[r²SCAN+rVV10] C4H3BF2LiNO4 [Pnma]: E_form = -1.28 eV/atom
[r²SCAN+rVV10] K2NpS4 [I4/mmm]: E_form = -1.35 eV/atom
[DFT-r2SCAN] uranium oxytelluride (UOTe) [P4/nmm]: E_form = -2.41 eV/atom
[r²SCAN+U] La2CuNiO6 [R-3]: E_form = -2.36 eV/atom
[DFT-r2SCAN] Ta3Nb6Pt [P2_1/m]: E_form = -0.17 eV/atom
[DFT-r2SCAN] Ca5In2 [Ibam]: E_form = -0.42 eV/atom
[DFT-r2SCAN] Sr3PdAl3Si2 [P-62m]: E_form = -0.47 eV/atom
[DFT-r2SCAN] Pd12Ga3Sb [P4/mmm]: E_form = -0.44 eV/atom
[DFT-r2SCAN] SrRh2Ga2 [P4/nmm]: E_form = -0.73 eV/atom
[DFT-r2SCAN] TiCo2Ga5 [I4/mmm]: E_form = -0.28 eV/atom
[r²SCAN+rVV10] CsLiTiCl6 [P312]: E_form = -2.06 eV/atom
[DFT-r2SCAN] TaPt6Ga [P4/mmm]: E_form = -0.64 eV/atom
[r²SCAN+rVV10] Cs3YSb2 [Ibam]: E_form = -0.83 eV/atom
[DFT-r2SCAN] CaIrB [Cmce]: E_form = -0.64 eV/atom
[DFT-r2SCAN] RhTaO4 [Cmmm]: E_form = -2.14 eV/atom
[DFT-r2SCAN] WNi9Ga2 [P4/mmm]: E_form = -0.22 eV/atom
[r²SCAN+U+rVV10] NH4CoPO4·H2O [Pnma]: E_form = -1.34 eV/atom
[DFT-r2SCAN] Mg2RhAu [Fm-3m]: E_form = -0.56 eV/atom
[DFT-r2SCAN] Y2ZrPd5Al2 [P4/mbm]: E_form = -0.83 eV/atom
[r²SCAN+U] Li2MnRuO6 [C2]: E_form = -1.65 eV/atom
[DFT-r2SCAN] Ti2CoIr9 [P4/mmm]: E_form = -0.50 eV/atom
[DFT-r2SCAN] La3VN5 [I4/mcm]: E_form = -1.43 eV/atom
[r²SCAN+rVV10] NbBi2 [I4/mcm]: E_form = 0.05 eV/atom
[DFT-r2SCAN] Ta2Ge [I4/mcm]: E_form = -0.33 eV/atom
[DFT-r2SCAN] MoNi4Pd2 [P1]: E_form = 0.03 eV/atom
[DFT-r2SCAN] BaSnGe [P6_3/mmc]: E_form = -0.63 eV/atom
[DFT-r2SCAN] Sc4CoRu2Sn [R-3m]: E_form = -0.54 eV/atom
[r²SCAN+rVV10] KAg2CeCl8 [P-1]: E_form = -1.55 eV/atom
[r²SCAN+rVV10] Ba2MnPd3Sb4 [P-4m2]: E_form = -0.84 eV/atom
[DFT-r2SCAN] Ta4CoZn [P4/mcc]: E_form = -0.10 eV/atom
[DFT-r2SCAN] Sc3Hf2Si4 [P4_12_12]: E_form = -0.82 eV/atom
[r²SCAN+U] K3Mg2PuCl9 [P-3m1]: E_form = -2.17 eV/atom